DFT results

Crystal; Theory; Remark; log10 of an upper bound on the high-pressure rate constant in s⁻¹ at 200 °C; log10 of an upper bound on the high-pressure rate constant in s⁻¹ at 300 °C; log10 of an upper bound on the high-pressure rate constant in s⁻¹ at 400 °C
gas-phase reaction Mg(iBu)2 → Mg(iBu) + iBu; a collision-limit estimate on PBE0-D3(BJ); not checked against measurements; -5.3; -0.8; 2.4